Simulation summary

hybrid DFT (HSE06) gives a C-for-Si substitution in beta-Si3N4 (charge -1, spin 1/2, about C1 symmetry, nucleus: Si with 4 N at 1.73 to 1.75 Å, 2.71 Å from the atom with the most spin) (remark: this charge is never the stable one; the isotropic part lacks core polarization) a ²⁹Si isotropic hf coupling (A_xx + A_yy + A_zz)/3 of -23.5 MHz and a silicon-29 dipolar hyperfine coupling constant (A∥ − A_iso)/2 of -2.35 MHz.
rev-vdW-DF2 predicts that an ordered monolayer of the carboxylic acid C9H18O2 (R-COOH → RCOO* + H*, R = octyl, H* on a surface anion) on pristine (-111) facet of monoclinic-phase ZrO2 (remark: not checked against measurements; a small difference, which magnifies errors) has a ΔE_rxn per additional molecule for a coverage change from 2.25 to 4.51 nm⁻² (exothermic if negative) of -2.0 eV.
r2SCAN+rVV10 predicts that tetrakis(dimethylamido)hafnium adsorbed on a full inhibitor layer of methanesulfonic acid (bound by MeSO3H + OH* → CH3SO3* + H2O; 4.2 per nm²) on amorphous HfO2 with 6.7 OH/nm² (lateral cell area: 1.19 nm²) (remark: not checked against measurements; one patch of a glass that a learned potential made) has a molecular adsorption energy (negative if bound) of -0.93 eV.
DFT (r2SCAN) gives a Zn atom (bonded to 5 O; 2.81 Å from the defect) at interstitial H (charge +1; as a hydroxyl; nearest metals Zn at 2.5 Å, Zn at 2.7 Å, Zn at 2.8 Å, In at 2.9 Å and Ga at 3.6 Å) in In-Ga-Zn oxide (amorphous, 4:2:3 metal atomic ratio) (remark: not checked against measurements; a learned potential made the glass; without the cell's charged background, about 0.2 eV higher per unit of positive charge; with the core hole its sign may differ) an initial-state Zn 1s binding energy relative to the average for zinc in the defect-free film of -0.15 eV and a Zn 1s binding energy shift without final-state effects, relative to the same atom in the absence of the defect of 0.09 eV.
hybrid DFT (HSE06) gives a N interstitial in quartz (SiO2) [P3221, trigonal] (charge 0, spin 1/2, about C1 symmetry, nucleus: O with 1 N at 1.31 Å, part of the defect and with the most spin) an isotropic hyperfine parameter a for ¹⁷O of -43.7 MHz, an anisotropic ¹⁷O hyperfine coupling constant b (A∥ = a + 2b) of -99.6 MHz, an eQV_zz/h at the ¹⁷O nucleus of 15.3 MHz, an EFG asymmetry parameter η of 0.52, a local spin population from Voronoi analysis of 0.575 electrons and a N_s↑ − N_s↓ in the atom's PAW sphere of 0.009 electrons.
HSE06 on r2SCAN geometries predicts that an O atom (neighbours Ga at 1.86 Å (which has 4 O), Ga at 1.87 Å (4 O), Zn at 2.01 Å (4 O); 2.56 Å from the defect) at interstitial H (charge 0; as H on metal; nearest metals Zn at 1.7 Å, Zn at 2.0 Å, Ga at 3.0 Å, Ga at 3.1 Å and Ga at 3.1 Å) in amorphous Ga-Zn-O with Ga:Zn = 1:1 (remark: a learned potential made the glass; this form is never the stable one in HSE06) has a N_s↑ − N_s↓ in the atom's PAW sphere of 0.007 electrons and a p-orbital spin population in the atom's PAW sphere of 0.083 electrons.
r2SCAN+rVV10//rev-vdW-DF2 gives the conversion of adsorbed CHC(CF3)O and adsorbed oxygen into adsorbed CC(CF3)O and adsorbed OH on Rh(211) (remark: the same calculation in rev-vdW-DF2 missed its lab check; the slab's lower magnetic state isn't used) an activation energy relative to the separately adsorbed reactants of 0.81 eV.
PBE0-D3(BJ)//ωB97X-D3(BJ) gives the gas-phase negative-ion formation process PdCl + e⁻ → Cl⁻ + Pd (remark: not checked against measurements) a thermodynamic energy threshold E_thr at 0 K of -0.54 eV.
HISS gives H_i at the Si3N4/GaN interface for both polarities of GaN (5.4 Å into the GaN from interface 2, the N face, (000-1), of GaN against Si3N4, bonded to 1 Ga + 1 N at charge +1, bonded to 3 Ga at charge -1) (remark: one site in one model; the same calculation in HSE06 missed its lab check) a (+1/-1) charge transition level above the VBM of GaN of 3.19 eV.
DFT (r2SCAN) predicts that slip on (001) with slip vector [100] in ZrSi2 [Cmcm, orthorhombic] (interplanar spacing at the slip plane 1.83 Å, lattice parameters c < a < b) (remark: not checked against measurements) has an unstable stacking fault energy γ_usf with in-plane relaxation also allowed of 1368 mJ/m² and a fractional slip displacement at the energy maximum, with lateral as well as normal relaxation of 0.36.
ωB97M-V//r2SCAN+rVV10 predicts that the ligand transfer F* + BBr3 → Br* + BFBr2, which hands Br to a top Hf atom (originally bonded to 6 F) on HfF4 surface with (100) orientation (lateral cell area of 1.52 nm²) (remark: not checked against measurements) has an energy of adsorption before the reaction step (negative if bound) of -0.70 eV, a ΔE_rxn (separated reactants → separated products) of -0.48 eV, a reaction energy from the separated reactants to the adsorbed products, before desorption of -0.70 eV and a product desorption energy of 0.22 eV.
r2SCAN-D4//ωB97X-D3(BJ) predicts that PHCl⁺ formation from gas-phase PH2Cl (e⁻ + PH2Cl → PHCl⁺ + H + 2e⁻) (remark: not checked against measurements) has a thermodynamic energy threshold E_thr at 0 K of 12.38 eV.
DFT (r2SCAN) predicts that wurtzite Al0.75Sc0.25N with 8.33% Ca and 8.33% Hf on the cation sublattice (fully relaxed, single Al28Sc12Hf4Ca4N48 SQS, single domain) (remark: the same calculation in r2SCAN+rVV10 missed its lab check) has a piezoelectric modulus d33 of 25.5 pm/V, a piezoelectric modulus d31 of -9.4 pm/V, a piezoelectric modulus d15 of -2.7 pm/V and a film piezoelectric modulus d33,f under substrate clamping, along c of 13.07 pm/V.
DFT (LDA) gives rutile-structured TiO2 with Ti-site Te substitution (4 in 8 f.u.) (one quasi-random cell, stress-free, space group P1, the ideal rutile cell's axes a ≤ b, single domain at 0 K and fixed strain) (remark: the same calculation in r2SCAN+rVV10 missed its lab check; functionals give different forms of the rutile cell; the cell is polar, so this may be a frozen ferroelectric's response; undoped rutile TiO2 comes out much too soft) a relative permittivity ε_r in the c direction from the D–E chord between ±1 MV/cm of 61.6, a P_ind (1 MV/cm, c axis, stiffer polarity) of 5.08 μC cm⁻², an electrostatic energy density stored under a c-axis field of 1 MV/cm in the stiffer sense of 2.49 J/cm³, an induced polarization at 1 MV/cm in the softer direction along the c axis of 5.65 μC cm⁻² and a volumetric energy density stored on charging to 1 MV/cm along c with the softer bias polarity of 2.89 J/cm³.
HSE06-D3(BJ)//r2SCAN+rVV10 predicts that the reaction PCl3 → PCl2* + Cl* (opening one of the surface's Si-Ge bonds) on Si0.5Ge0.5(100)-(2×1), with one H on each dimer atom (1.22 nm² cell) (remark: r2SCAN+rVV10 missed its lab check on barriers; a lower path may exist; one random arrangement of the alloy) has a barrier height measured from the adsorbed state of 1.36 eV and a transition-state energy referenced to the reactants at infinite separation of 0.87 eV.
RPBE gives the Co-decorated Σ7(321)/[-111] STGB in bcc-W (solute coverage 1.06 atoms/nm²) (remark: the same calculation in r2SCAN missed its lab check) a segregation energy at the most favorable segregation site, referenced to the lowest-energy bulk W site (negative means segregation is favorable) of -1.12 eV.
scalar-relativistic MP2 predicts that a neutral Na atom interacting with a neutral Rb atom in vacuum (unrestricted formalism, lowest electronic state obtained) (remark: unlike r2SCAN's) has a N_α − N_β at R = 0.8 Å of 0.00.
HSE06 (relaxed in HSE06) gives the O-site Cl dopant in amorphous InGaZnO (In/Ga/Zn = 1/3/2) (in place of an O atom that was bonded to Ga at 1.82 and 1.88 Å and Zn at 1.94 Å, Fermi level at the bottom of the conduction band, with 1/2 Cl2 and 1/2 O2 as references) (remark: a learned potential made the glass; not checked against measurements; one site in one model; the ion has left its site, so it's more like an interstitial near a neutral vacancy) an E_f (q = -1) of 2.91 eV.
DFT (r2SCAN) gives Gd,Ge-codoped polar orthorhombic (Pca2_1) ZrO2 with Gd on 6.25% and Ge on 3.12% of the cation sites and compensating vacancies on 1.56% of the O sites (zero stress, one Zr29Gd2GeO63 special quasirandom structure (SQS)) an orientationally averaged static dielectric constant, clamped cell of 28.0, a static dielectric constant along the long a axis at fixed strain of 22.1, a constant-strain static dielectric constant, b-axis component of 29.0 and an ε_33^S (static, polar axis c) of 32.8.
HSE06-D3//r2SCAN+rVV10 gives 3-hexyne adsorbed on Si(100)-(2×1), with one H on each dimer atom (intact molecule, surface coverage 0.85 nm^-2) (remark: not checked against measurements; at best metastable, as a reacted form is lower in r2SCAN+rVV10) an adsorption energy, defined as E(adsorbate/surface) − E(surface) − E(free adsorbate) of -0.47 eV.
ωB97M-V/SMD//B3LYP-D4 predicts that acidic Si–O hydrolysis (cluster: Si(CH3)2F-OSiH3, model for: low-k SiCOH, etchant: aq. H3O⁺) (associative attack at 1 molar etchant, with 3 more water molecules included explicitly) (remark: this method missed its lab check; probably too high, as the hydronium must stay beside the bond) has a complexation free energy at 25 °C (reactant complex minus separated reactants) of 34.6 kJ/mol, a ΔG(separated reactants → TS1) for Si-O formation with 2 H transfers at 25 °C of 96.8 kJ/mol and a Gibbs free energy of the product complex relative to the separated reactants at 25 °C of 54.2 kJ/mol.
DFT-PBEsol predicts that Sc-doped monoclinic ZrO2 (P21/c) with Sc on 6.25% of cation sites and charge-compensating vacancies on 1.56% of O sites (in-plane cell vectors of the polar phase's (001) plane scaled by 0% biaxial strain, own orientation of lowest energy, one special quasi-random Zr30Sc2O63 cell) (remark: not checked against measurements) has a smallest pseudocubic lattice constant of 5.050 Å, a median of the three pseudocubic lattice parameters of 5.246 Å and a maximum pseudocubic lattice parameter of 5.288 Å.
r2SCAN with spin–orbit coupling + Boltzmann transport with a constant mean free path gives NbPd2 [Immm, orthorhombic] (crystal structure from r²SCAN, cell edges a, b, c in order of increasing length) (remark: the same calculation in r2SCAN missed its lab check; the mean Hall coefficient's sign depends on the scattering that is assumed; so anisotropic that a polycrystal's value can lie far from the mean) an ordinary R_H (B ∥ a, B → 0, 295 K) of -0.359 ×10⁻¹⁰ m³/C, an initial slope dρ_H/dB of the ordinary Hall resistivity for B ∥ b at 295 K (negative if electron-like) of -1.11 ×10⁻¹⁰ m³/C, a low-field ordinary Hall coefficient R_H at 295 K for B ∥ c of 0.847 ×10⁻¹⁰ m³/C and an ordinary Hall coefficient R_0 in the weak-field limit at 295 K, averaged over directions (negative for electron-like carriers) of -0.206 ×10⁻¹⁰ m³/C.
ωB97X-D3(BJ) gives gaseous Zr(NEtMe)4⁻ (doublet, anion of: tetrakis(ethylmethylamido)zirconium (TEMAZ)) (remark: more diffuse functions might bind the anion more; the ion is at best metastable) a center-to-ligand d_min(Zr–N) of 2.129 Å, a longest Zr(center)–N(ligand) distance of 2.146 Å, a smallest ∠(N–Zr–N) of 99 degrees and a largest nitrogen–zirconium–nitrogen bond angle of 128 degrees.